Computed values

* interstitial hydrogen close to the interface of amorphous Al₂O₃ with the (001) face of In₂O₃ in the bixbyite structure, 2.3 Å into bixbyite In₂O₃ from interface 1, bonded to 1 O in charge state +1 and to 2 In in charge state -1: HISS (remark: one site in one model; shallow levels aren't counted) energetically favored defect charge across the full bandgap of bixbyite In₂O₃ 1 e